Calculated properties

## the asymmetric 27.8° grain boundary (2 -8 7)/(-10 4 1) (Σ13) in fcc Cu
r2SCAN results
remark: not checked against measurements; sensitive to the k-points
grain boundary energy: 0.81 J/m²

## Li$_2$RhAl [F$\bar{4}$3m, No. 216]
r2SCAN results
remark: not checked against measurements
share of the projected density of states at the Fermi level (Al p orbitals): 41 %

## dissociative electron capture by gaseous InF$_2$Br to give InFBr + F⁻
CCSD(T)//ωB97X-D3(BJ) results
remark: not checked against measurements
thermochemical threshold energy at 0 K: 1.14 eV

## CH$_2$NH$_2$* → CH$_2$NH* + H* on Al/Sc-terminated Al$_3$Sc(111)
harmonic transition-state theory on RPBE//rev-vdW-DF2 results
log10 of the forward rate constant in s⁻¹ (200 °C): 1.2
log10 of the forward rate constant in s⁻¹ (300 °C): 3.2
log10 of the forward rate constant in s⁻¹ (400 °C): 4.6
log10 of the backward rate constant in s⁻¹ (300 °C, per site at unit coverages): -0.8

## H_O (one H on an O site) in amorphous In-Sn-Zn oxide with In:Sn:Zn = 3:1:2, site-averaged, Fermi level at the conduction band minimum (n-type limit), ½O$_2$ and ½H$_2$ references
HSE06 (relaxed in HSE06) results
remark: a learned potential made the glass; not checked against measurements; some of its traps are shallow in r2SCAN, and may ionise in a larger cell
formation energy (charge -1): 4.55 eV

## asymmetric ($\bar{1}$ $\bar{2}$ 1)/($\bar{3}$ $\bar{2}$ 5) GB with 94° misorientation in FeB-type TiSi
r2SCAN results
excess volume per area: 0.21 Å
shortest Si-Si distance: 2.28 Å
shortest Si-Ti distance: 2.36 Å
shortest Ti-Ti distance: 2.75 Å

## beta-Si$_3$N$_4$, scandium replacing silicon ($\mathrm{Sc_{Si}}$)
r²SCAN with HSE06 band edges results
remark: a further charge may be stable; this method missed its lab check
highest stable charge: 0.00 e

## C [Fd$\bar{3}$m, No. 227], substitutional gadolinium ($\mathrm{Gd_{C}}$), q = -1, defect density 1×10²⁰ cm⁻³, without phonon-carrier scattering
PBEsol (partly with r²SCAN force constants) + T-matrix and Boltzmann transport results
remark: the same calculation in r2SCAN missed its lab check on dopants that give free carriers; from a small supercell, whose images affect the defect strongly
reduction of the lattice thermal conductivity at 300 K: 85 %
added thermal resistivity at 300 K: 2.4 m K/kW

## a-InGaZnO$_4$, O atom (bonded to 1 In, 2 Ga and 1 Zn at 1.84 to 2.25 Å), undefected host, quenched structure no. 1
r2SCAN results
remark: such values missed their lab check; a learned potential made the glass
quadrupole coupling C_Q of ¹⁷O: -3.41 MHz
field-gradient asymmetry η: 0.65

## the reaction cyclo[C(CH2CH3)CH2CH2CHCH]* → EtCpH* + H* on Si-terminated IrSi(011) (axes b < a < c), EtCpH: 1-ethylcyclopentadiene
r²SCAN+rVV10//rev-vdW-DF2 results
remark: the same calculation in rev-vdW-DF2 missed its lab check
activation barrier from the adsorbed reactant: 1.08 eV

## single gas-phase pair of neutral O and Se atoms, lowest electronic state found, relative to the separated-atom limit
scalar-relativistic CCSD(T) results
remark: not checked against measurements
interaction energy (1 Å apart): 34.50 eV
interaction energy (1.1 Å apart): 16.65 eV
interaction energy (1.2 Å apart): 6.370 eV
interaction energy (1.3 Å apart): 0.633 eV
interaction energy (1.4 Å apart): -2.405 eV
interaction energy (1.5 Å apart): -3.847 eV

## MgO, zinc at an interstitial site ($\mathrm{Zn_{i}}$), lowest-energy state along the hop path
PBEsol results
remark: not checked against measurements
relaxation volume (charge +2, Fermi level at the valence band top): 24.8 Å³
relaxation volume (charge +2, Fermi level at the conduction band bottom): 44.3 Å³